First-principles data

antipolar orthorhombic (Pbca) Hf0.5Zr0.5O2 with Ce on 6.25% of the cation sites, clamped to the polar phase's (001) plane at -3% biaxial strain, in its own lowest orientation, one quasi-random Hf15Zr15Ce2O64 cell; r²SCAN+rVV10; mean Bader charge on Ce atoms: 2.41 e; mean Bader charge on Hf atoms: 2.73 e; mean Bader charge on Zr atoms: 2.69 e; mean Bader charge on O atoms: -1.34 e
polar orthorhombic (Pca21) Hf$_{0.5}$Zr$_{0.5}$O$_{2}$ with Ce on 12.5% of the cation sites, film orientation (001), +2% biaxial strain, Hf$_{14}$Zr$_{14}$Ce$_{4}$O$_{64}$ simulation cell, one quasi-random structure; r²SCAN+rVV10; mean Bader charge on Ce atoms: 2.42 e; mean Bader charge on Hf atoms: 2.73 e; mean Bader charge on Zr atoms: 2.69 e; mean Bader charge on O atoms: -1.34 e
Ce-doped monoclinic ZrO$_{2}$ (P21/c) with 6.25% of cation sites substituted, polar-phase (001) in-plane lattice, ε$_{∥}$ = -2%, this phase in its lowest-energy epitaxial orientation, single quasirandom Zr$_{30}$Ce$_{2}$O$_{64}$ supercell; r²SCAN+rVV10; mean Bader charge on Ce atoms: 2.40 e; mean Bader charge on Zr atoms: 2.68 e; mean Bader charge on O atoms: -1.33 e
Pca21-phase HfO$_{2}$ with Ce on 12.5% of cation sites, the Ce dopants taking adjacent cation planes normal to the polar phase's c axis in succession, Hf$_{28}$Ce$_{4}$O$_{64}$ supercell, zero stress; r²SCAN+rVV10; mean Bader charge on Ce atoms: 2.41 e; mean Bader charge on Hf atoms: 2.73 e; mean Bader charge on O atoms: -1.35 e